WC gives a Zn_Co center in cubic cobalt metal (Co) (space group Fm-3m) (sublattice concentration 1/27) a density of states N(E) averaged over approximately E_F ± 0.4 eV of 1.132 states/eV per atom, a spin polarization P close to the Fermi level of -62.89 %, a total magnetic moment per cell of 41.44 μ_B and a highest spin magnetic moment among all atomic sites of 1.685 μ_B.